compound	space group	system	method	remark	result
α-quartz silica	P3_221	Ge-C pair (Ge_Si–C_O), charge 0, spin 1, about C1 symmetry, nucleus: O with 2 Si at 1.61 to 1.62 Å, 2.78 Å from the atom with the most spin	HSE06	-	isotropic ¹⁷O hyperfine coupling a -2.04 MHz; axial ¹⁷O hyperfine coupling b (A∥ = a + 2b) -2.35 MHz; quadrupole coupling eQVzz/h of ¹⁷O -5.18 MHz; field-gradient asymmetry η 0.27; net spin on the atom (in its Voronoi cell) 0.030 electrons; net s spin on the atom (in its PAW sphere) 0.001 electrons
alpha-Al2O3	R-3c	Si on Al's site next to a vacancy of O, charge 0, spin 1/2, about C1 symmetry, nucleus: O with 4 Al at 1.84 to 2.04 Å, 4.18 Å from the atom with the most spin	DD-PBE0 on HSE06 geometries	this charge is never the stable one	isotropic ¹⁷O hyperfine coupling a -57.4 MHz; axial ¹⁷O hyperfine coupling b (A∥ = a + 2b) -5.75 MHz; quadrupole coupling eQVzz/h of ¹⁷O 2.52 MHz; net spin on the atom (in its Voronoi cell) 0.052 electrons
tetragonal hafnium silicate	I4_1/amd	H-N pair (H_i–N_O), charge -1, spin 1/2, about C1 symmetry, nucleus: O with 1 Si at 1.61 Å and 2 Hf at 2.18 Å, 2.18 Å from the atom with the most spin	PBEsol on HSE06 geometries	this charge is never the stable one; not a gapped ground state in this method	isotropic ¹⁷O hyperfine coupling a 5.13 MHz; axial ¹⁷O hyperfine coupling b (A∥ = a + 2b) -0.61 MHz; net spin on the atom (in its Voronoi cell) 0.026 electrons
monoclinic hafnium oxide	-	B in an interstitial position, charge -2, spin 1/2, about C1 symmetry, nucleus: O with 3 Hf at 2.02 to 2.13 Å, 2.68 Å from the atom with the most spin	DD-PBE0 on HSE06 geometries	this charge is never the stable one	isotropic ¹⁷O hyperfine coupling a -13.0 MHz; axial ¹⁷O hyperfine coupling b (A∥ = a + 2b) -4.57 MHz; quadrupole coupling eQVzz/h of ¹⁷O 0.97 MHz; net spin on the atom (in its Voronoi cell) 0.033 electrons
anatase titanium dioxide	I4_1/amd	vacancy-Al pair (V_O–Al_Ti), charge +2, spin 1/2, about C1 symmetry, nucleus: O with 3 Ti at 1.93 to 1.99 Å, 2.71 Å from the atom with the most spin	PBEsol on HSE06 geometries	the defect's images may have set the spin's place	isotropic ¹⁷O hyperfine coupling a -6.76 MHz; axial ¹⁷O hyperfine coupling b (A∥ = a + 2b) -10.2 MHz; quadrupole coupling eQVzz/h of ¹⁷O -1.11 MHz; net spin on the atom (in its Voronoi cell) 0.065 electrons
bixbyite indium oxide	-	Ca-on-In substitution, charge +1, spin 1, on the In site with 6 O at a mean 2.18 Å, about Ci symmetry, nucleus: O with 2 In at 2.15 to 2.23 Å and 1 Ca at 2.37 Å, with the most spin, mean of 2 alike	PBEsol on HSE06 geometries	a lower, rearranged state exists	isotropic ¹⁷O hyperfine coupling a -9.36 MHz; axial ¹⁷O hyperfine coupling b (A∥ = a + 2b) -36.4 MHz; quadrupole coupling eQVzz/h of ¹⁷O -7.86 MHz; net spin on the atom (in its Voronoi cell) 0.495 electrons
rock-salt magnesium oxide	-	vacancy-vacancy pair (V_O–V_Mg), charge -1, spin 1/2, about C4v symmetry, nucleus: O with 5 Mg at 1.99 to 2.06 Å, 4.81 Å from the atom with the most spin, mean of 4 alike	PBEsol on HSE06 geometries	-	isotropic ¹⁷O hyperfine coupling a -8.66 MHz; axial ¹⁷O hyperfine coupling b (A∥ = a + 2b) -1.52 MHz; quadrupole coupling eQVzz/h of ¹⁷O 1.24 MHz; net spin on the atom (in its Voronoi cell) 0.014 electrons
monoclinic gallium oxide	-	P-on-O substitution, charge +2, spin 1/2, on the O site with 3 Ga at a mean 1.91 Å, about C1 symmetry, nucleus: O with 4 Ga at 1.89 to 2.14 Å, 3.03 Å from the atom with the most spin	HSE06	this charge is never the stable one	isotropic ¹⁷O hyperfine coupling a -19.1 MHz; axial ¹⁷O hyperfine coupling b (A∥ = a + 2b) -6.77 MHz; quadrupole coupling eQVzz/h of ¹⁷O -2.60 MHz; field-gradient asymmetry η 0.37; net spin on the atom (in its Voronoi cell) 0.044 electrons; net s spin on the atom (in its PAW sphere) 0.002 electrons